[r2SCAN+rVV10] Si0.5Ge0.5(100)-(2×1), with one Cl on each dimer atom, etch step (*Ge)GeCl3 + Cl2(g) → *GeCl + GeCl4(g) (Cl2 breaking the last Ge-Ge back bond; once the site has reacted with 2 Cl2), at the Ge that starts bonded to Cl at 2.17, Cl at 2.17, Cl at 2.19 and Ge at 2.57 Å, whose 2.57 Å bond breaks, 1.22 nm² cell (remark: includes the strain of a crowded layer; its k-points omit Γ, so the gap may be too wide; may include the relief of strain in an etched pit; one random arrangement of the alloy): highest occupied level of the slab (after the step, with any gaseous product gone, relative to vacuum) = -6.30 eV, lowest unoccupied level of the slab (after the step, with any gaseous product gone, relative to vacuum) = -4.82 eV
[r2SCAN+rVV10] clean Si(001)-2×1, strained by +1.5% in its plane, neutral P atom on Si's site, periodic cell with a 2.44 nm² cross section (remark: its k-points omit Γ, so the gap may be too wide; the reference's carrier lies at the surface, so it depends on that one's depth): highest occupied level of the slab (with P in the third atomic layer (between the dimer rows), relative to vacuum) = -5.01 eV, lowest unoccupied level of the slab (with P in the third atomic layer (between the dimer rows), relative to vacuum) = -4.89 eV, highest occupied level of the slab (with P in the third atomic layer (under a dimer row), relative to vacuum) = -5.06 eV, lowest unoccupied level of the slab (with P in the third atomic layer (under a dimer row), relative to vacuum) = -4.85 eV